First-principles data

wurtzite AlN (P6_3mc, hexagonal), germanium atom occupying an aluminum lattice site
functional: DFT (r2SCAN)
remark: this charge state isn't settled
shortest Ge–N bond length, q = 0: 2.00 angstrom
off-center distance of the Ge dopant, charge state 0: 0.05 angstrom
shortest Ge–N bond length, q = -1: 2.02 angstrom
off-center distance of the Ge dopant, charge state -1: 0.03 angstrom

monoclinic ordered Ga0.125Al0.875N (Cm, monoclinic), germanium atom occupying a gallium lattice site, an ordered alloy
functional: DFT (r2SCAN)
remark: this charge state isn't settled
shortest Ge–N bond length, q = 0: 1.98 angstrom
off-center distance of the Ge dopant, charge state 0: 0.14 angstrom
shortest Ge–N bond length, q = -1: 2.01 angstrom
off-center distance of the Ge dopant, charge state -1: 0.02 angstrom